DFT results

Measurements on WSe2 (2H, P63/mmc) find a refractive index of 4.35 (single crystal, in the basal plane, 298 K, long-wavelength limit, interference fringes). Measurements on WSe2 (P63/mmc) find a refractive index of 4.5. When tungsten diselenide (P6₃mc) is calculated with r2SCAN+rVV10 shifted to the HSE06 gap, the refractive index perpendicular to the c axis at 589 nm is 4.61 and the nc(589 nm) is 3.19.

When MgIrSn₃ (C2/m) is calculated with r2SCAN, the real permittivity ε′ at 633 nm is 3.5 and the imaginary part of the dielectric constant at a wavelength of 633 nm is 21.

When GdPd₂O₄ (I4₁/a) is calculated with r2SCAN, the net magnetic moment μ is 0.0 μB/atom.

When Ag₆SbF₁₂ (R3̄) is calculated with r2SCAN, the density of states at the Fermi level is 0.35 per eV per atom.

We ran r2SCAN on LaCu2As2O4Se2 (C2/m) and found that its formation energy per atom is -1.4 eV atom⁻¹.

When CsGaBr₃ (P2₁/c) is calculated with r2SCAN + spin-orbit coupling, the energy separation of the spin-split valence bands is 0.00 meV, the linear spin-splitting coefficient for holes is 0.00 eV Å, the energy separation of the spin-split conduction bands is 0.00 meV and the coefficient α of the linear-in-k spin splitting in the conduction band is 0.00 eV Å.

We ran r2SCAN on ScPdAs (Pnma) and found that its scandium 3d occupation number per atom is 1.9, its normalized first moment of the occupied Sc 3d projected density of states about EF is -2.80 eV, its palladium 4d occupation number per atom is 9.2, its normalized first moment of the occupied Pd 4d projected density of states about EF is -3.73 eV, its arsenic 4s occupation number per atom is 1.5 and its normalized first moment of the occupied As 4s projected density of states about EF is -12.23 eV.

We ran r2SCAN on TaMoB₄ (Immm) and found that its formation energy per atom is -0.5 eV atom⁻¹.